DFT results

1. C$_3$TaZr$_2$ [I4/mmm]: r2SCAN plasma energy in r2SCAN 5.47 eV, resistivity at 300 K of a square wire 8 nm wide in r2SCAN 22.5 μΩ cm, phonon-limited resistivity at 77 K by Ziman's formula in r2SCAN 2.36 μΩ cm, Drude lifetime of the electrons at 300 K in r2SCAN 8.6 fs, rise of the phonon-limited resistivity with temperature at 300 K in r2SCAN 0.437 % per K, ratio of the highest to the lowest resistivity by direction in r2SCAN 1.35
2. Ti2MoIr [No. 225]: the bands' velocities (r2SCAN, with PBEsol's spin-orbit correction) plasma energy in r2SCAN 5.17 eV
3. La2Pd3Al2 [Cmcm]: r2SCAN plasma energy in r2SCAN 3.03 eV, resistivity at 300 K of a square wire 8 nm wide in r2SCAN 54.2 μΩ cm, phonon-limited resistivity at 77 K by Ziman's formula in r2SCAN 9.93 μΩ cm, Drude lifetime of the electrons at 300 K in r2SCAN 10.1 fs, rise of the phonon-limited resistivity with temperature at 300 K 0.355 % per K, ratio of the highest to the lowest resistivity by direction in r2SCAN 1.94
4. Hf$_5$N$_5$Sc [C2/m]: r2SCAN plasma energy in r2SCAN 4.12 eV, resistivity at 300 K of a square wire 8 nm wide in r2SCAN 48.7 μΩ cm, phonon-limited resistivity at 77 K by Ziman's formula in r2SCAN 4.10 μΩ cm, Drude lifetime of the electrons at 300 K in r2SCAN 8.3 fs, rise of the phonon-limited resistivity with temperature at 300 K 0.426 % per K, ratio of the highest to the lowest resistivity by direction in r2SCAN 1.33
5. Ag$_3$Mg$_9$Y [C2/m]: r2SCAN plasma energy in r2SCAN 4.84 eV, resistivity at 300 K of a square wire 8 nm wide in r2SCAN 25.4 μΩ cm, phonon-limited resistivity at 77 K by Ziman's formula in r2SCAN 2.79 μΩ cm, Drude lifetime of the electrons at 300 K in r2SCAN 12.7 fs, rise of the phonon-limited resistivity with temperature at 300 K in r2SCAN 0.360 % per K, ratio of the highest to the lowest resistivity by direction in r2SCAN 1.19
6. MoTa [Pm-3m]: the bands' velocities (r2SCAN, with PBEsol's spin-orbit correction) plasma energy in r2SCAN 7.88 eV
7. HoTl [Pm-3m]: r2SCAN plasma energy in r2SCAN 4.60 eV, resistivity at 300 K of a square wire 8 nm wide in r2SCAN 50.7 μΩ cm, phonon-limited resistivity at 77 K by Ziman's formula 7.64 μΩ cm, Drude lifetime of the electrons at 300 K in r2SCAN 6.9 fs, rise of the phonon-limited resistivity with temperature at 300 K in r2SCAN 0.339 % per K, ratio of the highest to the lowest resistivity by direction in r2SCAN 1.00
8. rock-salt LaSe: r2SCAN plasma energy in r2SCAN 5.46 eV, resistivity at 300 K of a square wire 8 nm wide in r2SCAN 34.6 μΩ cm, phonon-limited resistivity at 77 K by Ziman's formula 4.45 μΩ cm, Drude lifetime of the electrons at 300 K in r2SCAN 7.4 fs, rise of the phonon-limited resistivity with temperature at 300 K in r2SCAN 0.346 % per K, ratio of the highest to the lowest resistivity by direction in r2SCAN 1.00
9. L21 AlCu$_2$Hf: the bands' velocities (r2SCAN, with PBEsol's spin-orbit correction) plasma energy in r2SCAN 5.81 eV
10. Cu$_4$Ge$_2$Sn$_2$Tb$_3$ [Immm]: r2SCAN plasma energy in r2SCAN 3.15 eV, resistivity at 300 K of a square wire 8 nm wide in r2SCAN 27.5 μΩ cm, phonon-limited resistivity at 77 K by Ziman's formula in r2SCAN 3.72 μΩ cm, Drude lifetime of the electrons at 300 K in r2SCAN 23.9 fs, rise of the phonon-limited resistivity with temperature at 300 K in r2SCAN 0.353 % per K, ratio of the highest to the lowest resistivity by direction 2.80
11. Ga$_2$Li$_3$ [R-3m]: r2SCAN plasma energy in r2SCAN 5.70 eV, resistivity at 300 K of a square wire 8 nm wide in r2SCAN 27.1 μΩ cm, phonon-limited resistivity at 77 K by Ziman's formula 1.77 μΩ cm, Drude lifetime of the electrons at 300 K in r2SCAN 12.2 fs, rise of the phonon-limited resistivity with temperature at 300 K in r2SCAN 0.380 % per K, ratio of the highest to the lowest resistivity by direction in r2SCAN 1.41
12. NaBa3O2 [P21/m]: r2SCAN (remark: relaxed again into space group Cmcm) plasma energy in r2SCAN 1.95 eV, resistivity at 300 K of a square wire 8 nm wide in r2SCAN 112.3 μΩ cm, phonon-limited resistivity at 77 K by Ziman's formula in r2SCAN 16.92 μΩ cm, Drude lifetime of the electrons at 300 K in r2SCAN 16.0 fs, rise of the phonon-limited resistivity with temperature at 300 K in r2SCAN 0.352 % per K, ratio of the highest to the lowest resistivity by direction in r2SCAN 1.52
13. Ba$_2$Cd$_6$Sn$_3$ [P-62m]: r2SCAN plasma energy in r2SCAN 2.56 eV, resistivity at 300 K of a square wire 8 nm wide in r2SCAN 85.2 μΩ cm, phonon-limited resistivity at 77 K by Ziman's formula in r2SCAN 25.84 μΩ cm, Drude lifetime of the electrons at 300 K 6.7 fs, rise of the phonon-limited resistivity with temperature at 300 K in r2SCAN 0.339 % per K, ratio of the highest to the lowest resistivity by direction in r2SCAN 2.47
14. CaGaLi$_4$ [Imma]: r2SCAN (remark: relaxed again into space group Imma) plasma energy in r2SCAN 3.79 eV, resistivity at 300 K of a square wire 8 nm wide in r2SCAN 48.9 μΩ cm, phonon-limited resistivity at 77 K by Ziman's formula in r2SCAN 5.54 μΩ cm, Drude lifetime of the electrons at 300 K in r2SCAN 10.1 fs, rise of the phonon-limited resistivity with temperature at 300 K in r2SCAN 0.367 % per K, ratio of the highest to the lowest resistivity by direction in r2SCAN 1.91